| Formula | Symmetry | Case | Theory | Remark | Result |
|---|---|---|---|---|---|
| SrCaPtAg | C2 | - | optPBE-vdW | - | density of states within about 0.4 eV of the Fermi level 0.429 states/eV per atom |
| tetragonal Y₂ZnAl | #123 | - | WC | - | calculated band gap 0.0 eV |
| CaAg4Sb2 | R-3m | - | DFT-r2SCAN | - | density of states within about 0.2 eV of the Fermi level 0.139 states/eV per atom |
| tetragonal Cs₄RbCuO₂Te | #123 | +1.12% [110]/[001] shear strain | DFT-HSE06 | - | lowest optical phonon at the zone centre (negative if imaginary) 29.84 cm⁻¹ |
| tetragonal WZn₂Ag | #123 | - | DFT-HSE06 | - | lowest optical phonon at the zone centre (negative if imaginary) 71.09 cm⁻¹ |
| LaIrZn | P-6m2 | - | LAK | - | density of states within about 0.2 eV of the Fermi level 0.456 states/eV per atom; mean Fermi velocity 4.444 10⁵ m/s |
| monoclinic CsKScBiS₄ | #10 | - | DFT-HSE06 | - | calculated smallest direct gap 2.803 eV |
| Mo2Se3Te | P-6m2 | - | PBEsol+SOC | doubtful | hole mass (harmonic mean over directions) 1.000 m_e |
| trigonal ZrSSe | #164 | lattice parameters set to PtSSe values | optB88-vdW | - | density of states within about 0.2 eV of the Fermi level 0.168 states/eV per atom |
| tetragonal PtCu | #129 | - | EAM (force field) | - | volume 13 Å³ per atom |
| B7N4P3 | I-4m2 | - | DFT-r2SCAN | doubtful | mean electron effective mass 0.77 electron masses |
| infinite-layer LaNiO₂ | - | -3% isotropic strain within the (100) plane | SevenNet-0 (machine-learned potential) | - | volume 13 Å³ per atom |
| MoSi2-type FeAl₂ | - | - | DFT-r2SCAN | - | volume 12 Å³ per atom |
| Y3Ir2CuAl3 | P-62m | on the lattice of Y3Ni2CuAl3 | DFT-r2SCAN | - | resistivity from phonons at 300 K (in the basal plane) 51.55 μΩ cm; resistivity from phonons at 300 K (along c) 14.64 μΩ cm; electron-phonon coupling constant λ 0.461; electrons' mean free path at 300 K 5.740 nm |
| monoclinic IrSnSe | #14 | - | DFT-PBEsol | - | hole mass (harmonic mean over directions) 0.322 m_e; shear modulus (Hill average) 76.92 GPa; Young's modulus (Hill average) 193.9 GPa; Poisson's ratio (Hill average) 0.260; longitudinal speed of sound in a polycrystal 4.693 km/s |
| Au2HgSiTe4 | I-42m | - | PET-OMat-S (machine-learned potential) | - | volume 32 Å³ per atom |